With PBEsol, quasi-harmonic to first order, we obtain for coesite (O₂Si) [#15] a mean linear thermal expansivity at room temperature calculated with the PBEsol functional of 0.8 ppm/°C, an average linear thermal expansion coefficient from 300 to 1000 K calculated with PBEsol of 2.2 ppm/°C, a Grüneisen γ (PBEsol, 300 K) of 0.10 and an isochoric thermal pressure coefficient at room temperature calculated with the PBEsol functional of 0.21 MPa/K. When O2Si (C2/c) is measured, the Grüneisen parameter is 0.412 (coesite, 298 K). When O2Si (amorphous) is measured, the linear thermal expansion coefficient is 0.5 10⁻⁶/K (300 K). Calculations on cubic intermetallic Zr₆Ru₇Al₁₆ [#225] with PBEsol, quasi-harmonic to first order yield a mean linear thermal expansivity at room temperature calculated with the PBEsol functional of 9.1 ppm/°C, an average linear thermal expansion coefficient from 300 to 1000 K calculated with PBEsol of 9.8 ppm/°C, a Grüneisen γ (PBEsol, 300 K) of 1.75 and an isochoric thermal pressure coefficient at room temperature calculated with the PBEsol functional of 4.18 MPa/K. Calculations on monoclinic iron cobalt silicide (FeCoSi₂) [#4] with PBEsol, quasi-harmonic to first order yield a mean linear thermal expansivity at room temperature calculated with the PBEsol functional of 7.5 ppm/°C, an average linear thermal expansion coefficient from 300 to 1000 K calculated with PBEsol of 8.27 ppm/°C, a Grüneisen γ (PBEsol, 300 K) of 1.55 and an isochoric thermal pressure coefficient at room temperature calculated with the PBEsol functional of 5.14 MPa/K. Calculations on alpha-GeTe [#160] with PBEsol, quasi-harmonic to first order yield a mean linear thermal expansivity at room temperature calculated with the PBEsol functional of 12.5 ppm/°C, a Grüneisen γ (PBEsol, 300 K) of 1.02, an isochoric thermal pressure coefficient at room temperature calculated with the PBEsol functional of 1.58 MPa/K, a coefficient of linear thermal expansion parallel to the a axis at room temperature calculated with PBEsol of 19.1 ppm/°C, an axial thermal expansivity in the b direction at room temperature from DFT-PBEsol of 19.1 ppm/°C and an αc (300 K, PBEsol) of -0.6 ppm/°C. In experiments on GeTe (R3m), the linear thermal expansion coefficient is 23 10⁻⁶/K (298 K). Calculations on tetragonal O₄SiZr [#141] with PBEsol, quasi-harmonic to first order yield a mean linear thermal expansivity at room temperature calculated with the PBEsol functional of 2.8 ppm/°C, an average linear thermal expansion coefficient from 300 to 1000 K calculated with PBEsol of 4.0 ppm/°C, a Grüneisen γ (PBEsol, 300 K) of 0.69, an isochoric thermal pressure coefficient at room temperature calculated with the PBEsol functional of 1.78 MPa/K, a coefficient of linear thermal expansion parallel to the a axis at room temperature calculated with PBEsol of 2 ppm/°C and an axial thermal expansivity in the b direction at room temperature from DFT-PBEsol of 2 ppm/°C. In the lab, it shows a linear thermal expansion coefficient of 4.62 10⁻⁶/K (zircon, 298 to 1273 K), a Grüneisen parameter of 0.89 (zircon, from thermal expansion, bulk modulus and specific heat, from elastic constants) and a linear thermal expansion coefficient of 3.7 10⁻⁶/K (single crystal, in the basal plane, average coefficient). Calculations on CuAu-I-type MnPd with PBEsol, quasi-harmonic to first order yield a mean linear thermal expansivity at room temperature calculated with the PBEsol functional of 10.67 ppm/°C, an average linear thermal expansion coefficient from 300 to 1000 K calculated with PBEsol of 11.1 ppm/°C, a Grüneisen γ (PBEsol, 300 K) of 1.81 and an isochoric thermal pressure coefficient at room temperature calculated with the PBEsol functional of 5.13 MPa/K.